beta-silicon nitride (space group P63/m), Mg-O pair (Mg_Si–O_N), lowest-energy structure taken separately for each charge by HSE06 (remark: the supercell may bias an open shell's anisotropy; not checked against measurements) -> linear strain dependence of the formation energy under in-plane biaxial tension on (001), defect charge +1, Fermi level pinned at the valence band edge -240 meV/%, strain derivative of the defect formation energy for uniaxial stress along [100] (tensile strain positive), charge state +1, EF at the VBM, minimum over defect orientations -124 meV/%, max ∂E_form/∂ε for [100] uniaxial stress, tension positive, maximum taken over orientations, charge state q = +1, εF = VBM -41 meV/%
IGZO (space group P2/m), F-N pair (F_O–N_O), Ga and Zn ordered in rows, charge 0, on the O site with 2 Ga at 1.88 to 2.15 Å and 2 Zn at 1.97 Å and the O site with 2 Ga at 1.89 to 1.90 Å and 2 Zn at 1.99 to 2.34 Å, atom: F with 1 Ga at 1.92 Å and 2 Zn at 2.06 to 2.22 Å, part of the defect by r2SCAN ΔSCF (remark: such values missed their lab check, which had only other elements) -> ΔEB(F 1s) relative to F_O (q = +1) -0.33 eV, F 1s initial-state CLS vs. F_O (q = +1) -0.47 eV, final-state component of the F 1s CLS (vs. F_O with q = +1) 0.14 eV
H interstitial near the o-HfO2(100)/a-SiO2 interface, z = 0.8 Å into a-SiO2 (z = 0 at interface 2), nearest bonded atoms 1 O at q = +1 and 2 Hf at q = -1 by HSE06 (remark: one site in one model; one charge is only metastable; the H stays a proton, with its electrons on the stack's own atoms; this method missed its lab check) -> vertical level above valence band of orthorhombic HfO2 (charge 0 to +1) 4.47 eV, lattice relaxation energy following the vertical 0 → +1 transition 1.83 eV, ΔQ (+1/0) 4.0 amu^½ Å
CHCC adsorbate on Ru(0001) by optB88-vdW//rev-vdW-DF2 (remark: the same calculation in rev-vdW-DF2 missed its lab check) -> energy of formation from CH4(g) and H2(g) 3.72 eV
loss of neutral O2CH on electron ionization of gas-phase Ru(O2CH) to leave Ru⁺ and 2 free electrons by B2GP-PLYP-D3(BJ)//ωB97X-D3(BJ) (remark: not checked against measurements; an atom's spin-orbit lowering may be too small) -> reaction threshold energy from thermochemistry at 0 K 11.04 eV
magnesium oxide, substitutional B on the Mg site (B_Mg), lowest-energy structure taken separately for each charge by DD-r2SCAN (remark: the supercell may bias an open shell's anisotropy; not checked against measurements) -> slope of the defect formation energy versus biaxial strain in the (001) plane (tensile positive) for charge state 0 -34 meV/%, strain derivative of the defect formation energy for uniaxial stress along [110] (tensile strain positive), charge state 0, minimum over defect orientations -49 meV/%, strain sensitivity of the defect formation energy under [110] uniaxial tensile stress, signed maximum over orientations (q = 0) 17 meV/%
H-terminated Si(100)-(2×1), one H per surface dimer atom, reaction Si-H* + Hf(NMe2)4 → Si-Hf(NMe2)3* + HNMe2 (Hf(NMe2)4 = tetrakis(dimethylamido)hafnium) at a full inhibitor layer of butylphosphonic acid (bound by BuPO3H2 + H* → PC4H10O3* + H2; 5.1 per nm²), in-plane cell area 1.18 nm², pressure of the gas 10 Pa by transition-state theory on rev-vdW-DF2//r2SCAN+rVV10 (remark: not checked against measurements; a surface atom is drawn up, over an unknown barrier; from a constrained structure, not a true saddle; its electronic state is in doubt; other bonds change too; the final products' energy is unknown; with estimated vibrations) -> log₁₀ of the net reaction rate per surface site (s⁻¹) at 150 °C, side reactions ignored -70.2, log₁₀ of the net reaction rate per surface site (s⁻¹) at 250 °C, side reactions ignored -57.8, log₁₀ of the net reaction rate per surface site (s⁻¹) at 350 °C, side reactions ignored -49.3
rearranged form of amorphous SiO2 with F, one impact of a neutral 15 eV Ar atom, incident along the normal, aimed at a point 0.1 Å from the middle of the widest gap between the top atoms, on a line that passes 1.84 Å from F 0.5 Å below the top and 1.56 Å from O 1.2 Å below the top, slab at 0 K, depths below the host's highest atom, negative above it by r2SCAN molecular dynamics (remark: the total energy wasn't well conserved; one trajectory, not a mean; a learned potential made the glass) -> kinetic energy of the target slab 1.3 fs into the simulation 0.00 eV, kinetic energy of the target slab 8.9 fs into the simulation 0.00 eV, kinetic energy of the target slab 16.6 fs into the simulation 0.02 eV, kinetic energy of the target slab 24.7 fs into the simulation 0.41 eV, kinetic energy of the target slab 33.7 fs into the simulation 2.15 eV, kinetic energy of the target slab 43.4 fs into the simulation 2.86 eV
bare AlN(10-10), C atom (bonded to 2 H, O and C) of intact adsorbed EtOH, coverage 1.08 per nm² by r2SCAN on r2SCAN+rVV10 geometries (remark: at best metastable, as a reacted form is lower) -> Bader atomic charge q(C) in the electronic ground state 0.40 e, Bader charge on core-ionised C, counting the hole's positive charge -0.64 e, number of electrons gained by the adsorbate on core-hole formation from Bader analysis, which overestimates the charge transfer 0.21
an isolated pair of neutral Si and Ta atoms, lowest electronic state found, head-on collision, by centre-of-mass energy by scalar-relativistic PBE0 (remark: not checked against measurements; lacks spin-orbit coupling, which matters here) -> distance of closest approach r0 at E = 1 eV 1.763 Å, distance of closest approach r0 at E = 3 eV 1.687 Å, distance of closest approach r0 at E = 10 eV 1.523 Å, distance of closest approach r0 at E = 30 eV 1.299 Å, distance of closest approach r0 at E = 100 eV 1.035 Å
product complex of the gas-phase oxygen transfer MoO2Br2 + CO → MoOBr2 + CO2, singlet spin state by PW6B95-D3(BJ)//ωB97X-D3(BJ) (remark: not checked against measurements; spin-contaminated) -> enthalpy at 298 K with respect to the infinitely separated reactants 39.6 kJ mol⁻¹
pseudomorphic nickel on the bare (0001) surface of θ-phase TaN terminated by tantalum, 3 ML coverage by r2SCAN+rVV10 (remark: the slab's magnetism may be an artefact) -> work function (WF) 4.42 eV, nearest-neighbor distance from the first layer to substrate Ta 2.59 Å, atoms-in-molecules (AIM) charge per atom of the first layer -0.42 e, absolute Hirshfeld spin moment per atom of the top layer 1.02 Bohr magnetons, top-layer d-band center, εd − EF -1.76 eV
gas-phase reaction Al(iPr-amd)(CH3)2 → Al(CH3)3 + CH3CH(CH3)NCNCH(CH3)CH3, iPr-amd: N,N'-diisopropylacetamidinate by RPBE//PBE0-D3(BJ) (remark: the same calculation in ωB97M-V missed its lab check on main-group barriers; a bond opens before this saddle, over an unknown barrier) -> enthalpy barrier at 298 K for one step 209.4 kJ mol⁻¹
unsupported 8-cation-layer ZrO2 (110) slab cleaved from the monoclinic P21/c phase, 1 HCl(ads) per side per cell, cell area 39 Å² by r2SCAN+rVV10 (remark: not checked against measurements) -> effective coordination number in cation layer 1 from the surface, averaged over both faces 5.9, effective coordination number in cation layer 2 from the surface, averaged over both faces 6.7, effective coordination number in cation layer 3 from the surface, averaged over both faces 6.7, effective coordination number in cation layer 4 from the surface, averaged over both faces 6.7
3-atom Bi cluster on the bare α-Al2O3(0001) surface, lowest-energy structure found, unreacted with the surface by PBEsol (remark: the same calculation in r2SCAN+rVV10 missed its lab check; the flat form isn't level) -> Eb/n relative to isolated adatoms (positive = attractive) 1.39 eV, E_(N−1) + E1 − EN (adsorbed clusters and isolated adatom) 1.97 eV, per-atom atomization energy of the supported cluster, to free atoms and the bare surface 2.39 eV
formation of Si(CH3)(OC(CH3)(CHC(CH3)(O)))* and CH3* from Si(CH3)2(OC(CH3)(CHC(CH3)(O)))* on the Ni(111) slab by harmonic transition-state theory on r2SCAN+rVV10//rev-vdW-DF2 (remark: the same calculation in rev-vdW-DF2 missed its lab check on barriers) -> log10 of the forward rate constant in s⁻¹ at 200 °C 9.0, log10 of the forward rate constant in s⁻¹ at 300 °C 9.6, log10 of the forward rate constant in s⁻¹ at 400 °C 10.0, log10 of the backward rate constant in site⁻¹ s⁻¹ at 300 °C and unit coverages 7.5
hexagonal lanthanum oxide, substitutional Sn on the La site (Sn_La) by HSE06 (remark: r2SCAN misplaces the host's 4f levels; the host's gap may be too narrow; this method missed its lab check) -> transition level (+/−) above Ev 2.94 eV, transition level (+/−) below Ec 2.33 eV
Pca2_1 ZrO2:(La,Al) with 3.12% La and 3.12% Al on the cation sublattice and 1.56% charge-compensating V_O on the O sublattice, cell relaxed to zero stress, single Zr30LaAlO63 SQS, all units switched together via the tetragonal structure by HSE06 on r2SCAN+rVV10 geometries -> theoretical energy gap (at the transition state) 5.07 eV
the reaction MoH2(EtCp)2* → MoH(EtCp)2* + H* on Mo(110) by r2SCAN+rVV10//rev-vdW-DF2 (remark: this method puts whole depositions too far uphill) -> reaction energy with each species adsorbed separately -0.28 eV
ditantalum silicide (space group I4/mcm), substitutional Cl on the Si site (Cl_Si) by RPBE + defect scattering theory (remark: not checked against measurements; spin-orbit coupling would change it) -> orientationally averaged specific residual resistivity (dilute limit) 17.4 μΩ cm per at.%
Ge–O bond cleavage in GeCl3-OGeH3 (a cluster model of GeO2) by HF2⁻ in aqueous solution, 3 additional explicit H₂O, etchant at 1 mol L⁻¹, associative reaction path by r2SCAN-D4/SMD//B3LYP-D4 (remark: this method missed its lab check; the change with temperature is unreliable; rough, as its top isn't a saddle) -> common logarithm of the transition-state theory (TST) rate per bond per second in 1 molar etchant at 80 °C 5.4
layered hexagonal (held flat) AlN with Zn on 16.7% of the cation sites and Si on 16.7% of the cation sites, stress-free, one quasi-random Al32Zn8Si8N48 cell by r2SCAN (remark: not checked against measurements) -> energy relative to the wurtzite-type (B4) structure 342.3 meV per formula unit
(-111)-oriented monoclinic HfO2 after surface hydroxylation (2.3 × 10¹⁴ terminal and 2.3 × 10¹⁴ bridging OH groups/cm²), C atom (bonded to 3 H and Si; one of 3 alike) of intact adsorbed trimethyl(pyrrolidino)silane, coverage 0.76 × 10¹⁴ cm⁻² by HSE06 ΔSCF on r2SCAN+rVV10 geometries (remark: not checked against measurements) -> core-level C 1s binding-energy shift (relative to C bonded to 3 H and Si in gaseous SiMe3(NC4H8)) -0.32 eV
Pt cluster with 3 atoms on W(110), not reacted with the substrate by RPBE (remark: the same calculation in r2SCAN+rVV10 missed its lab check) -> energy of the heaped or upright form less the flat-lying form 2.28 eV
Ir(111), with a quarter layer of O in fcc hollows (2×2), etch step HBr(g) → Br (on 1 Ir) + H (on 1 O) (HBr splitting its H-Br bond, starting over Ir and O), in-plane supercell area: 1.02 nm2 by r2SCAN+rVV10 (remark: not checked against measurements) -> adsorption energy of the reactant in the initial state, negative when bound -0.76 eV, reaction energy relative to the separated reactants -1.45 eV
gaseous SiMe3(SiH3) by PBE0-D3(BJ) -> μ 1.29 D, energy of the highest occupied molecular orbital -7.51 eV, theoretical frontier orbital energy gap 7.21 eV, ZPE 355.3 kJ mol⁻¹, absolute entropy at 298 K (standard state) 391 J/(mol K), harmonic wavenumber of the strongest infrared band 840 cm-1
gaseous Ru(MeCp)2, name: bis(methylcyclopentadienyl)ruthenium by ωB97M-V//ωB97X-D3(BJ) -> Ru 4d contribution to the orbital from which the electron is removed in vertical ionisation 85 %, C 2p contribution to the orbital from which the electron is removed in vertical ionisation 13 %, r.m.s. radius of the orbital that loses an electron on vertical ionisation 1.4 Å
substrate-free Hf0.5Zr0.5O2 film with a thickness of 6 cation layers, cut parallel to the (001) plane of the polar Pca21 crystal, slab with 4 H2O taken up per side in a 26 Å² cell, c as the polar axis, Hf planes alternating with Zr planes, positive/negative faces defined as cut by r2SCAN+rVV10 (remark: not checked against measurements; the film left that phase as it relaxed, and what it became depends on the search) -> mean nearest-neighbor cation–anion distance in cation layer 1 from the polarization's positive face 2.125 Å, mean nearest-neighbor cation–anion distance in cation layer 2 from the polarization's positive face 2.121 Å, mean nearest-neighbor cation–anion distance in cation layer 3 from the polarization's positive face 2.118 Å, mean nearest-neighbor cation–anion distance in cation layer 4 from the polarization's positive face 2.118 Å, mean nearest-neighbor cation–anion distance in cation layer 5 from the polarization's positive face 2.121 Å, mean nearest-neighbor cation–anion distance in cation layer 6 from the polarization's positive face 2.125 Å
the gas-phase dissociative ionization e⁻ + GeCl3(OMe) → GeCl3⁺ + OCH3 + 2 e⁻ by B2GP-PLYP-D3(BJ)//ωB97X-D3(BJ) (remark: not checked against measurements) -> reaction threshold energy from thermochemistry at 0 K 12.16 eV
La-doped polar orthorhombic ZrO2 (Pca2₁) with La on 12.5% of cation sites and charge-compensating vacancies on 3.12% of O sites, (001) film, 0% biaxial strain, one Zr28La4O62 SQS by r2SCAN+rVV10 (remark: not checked against measurements; the polar phase is strongly distorted) -> cell length a 5.275 Å, b-axis lattice parameter 5.140 Å, c 5.195 Å
amorphous In-Ga-Zn-O (In:Ga:Zn = 2:1:2), O atom (bonded to 4 In at 2.09 to 2.63 Å), melt-quench model no. 3, without defects by r2SCAN (remark: such values missed their lab check; a learned potential made the glass) -> ¹⁷O quadrupole coupling C_Q (eQV_zz/h) -2.10 MHz, electric field gradient asymmetry parameter 0.88
gas-phase ion-pair dissociation e⁻ + SiH2FBr → SiH2F⁺ + Br⁻ + e⁻ by B2GP-PLYP-D3(BJ)//ωB97X-D3(BJ) (remark: not checked against measurements) -> reaction threshold energy from thermochemistry at 0 K 8.87 eV